formula & space group & case & functional & remark & surface energy [J/m^2] \\
\hline
hexagonal TaZn$_{2}$(11$\bar{2}$0) surface & P6$_{3}$/mmc & - & r2SCAN meta-GGA & - & 2.12 \\
orthorhombic Ag$_{2}$SeSiTe$_{2}$(110) surface & Cmc2$_{1}$ & - & r²SCAN+rVV10 & - & 0.32 \\
CrB-type NbB & Cmcm & (131) surface & r2SCAN meta-GGA & - & 3.34 \\
tetragonal Be$_{3}$Mn(211) surface & P4/mmm & - & r2SCAN meta-GGA & - & 2.73 \\
tetragonal BeHgS$_{2}$(103) surface & I$\bar{4}$2d & - & r²SCAN+rVV10 & - & 0.71 \\
tetragonal BaCu$_{2}$KTe$_{4}$(107) surface & I4mm & - & r²SCAN+rVV10 & - & 0.46 \\
MgCu2-type BaRh$_{2}$(111) surface & - & - & r2SCAN meta-GGA & - & 0.78 \\
geikielite (MgO$_{3}$Ti) & R$\bar{3}$ & (10$\bar{1}$4) surface plane & r²SCAN+rVV10 & - & 1.35 \\
beta-F$_{4}$Hf(31$\bar{1}$) surface & - & - & r2SCAN meta-GGA & - & 0.49 \\
cubic MnU(111) surface & Fd$\bar{3}$m & - & r2SCAN meta-GGA & - & 2.33 \\
gamma-In2Se3 & P61 & (11-20) surface & r²SCAN+rVV10 & - & 0.49 \\
rhombohedral Ga$_{10}$MgO$_{16}$(10$\bar{1}$1) surface & R3m & - & r2SCAN meta-GGA & may be polar & 1.36 \\
monoclinic CeO$_{5}$Te(010) surface & C2/c & - & r2SCAN meta-GGA & - & 0.90 \\
monoclinic GaO$_{9}$V$_{3}$(10$\bar{1}$) surface & C2/c & - & r2SCAN meta-GGA & - & 0.53 \\
monoclinic NO$_{3}$Zr$_{8}$(221) surface & P2/m & - & r2SCAN meta-GGA & - & 2.02 \\
triclinic Ge$_{2}$Na$_{4}$Te$_{5}$(001) surface & P$\bar{1}$ & - & r2SCAN meta-GGA & - & 0.23 \\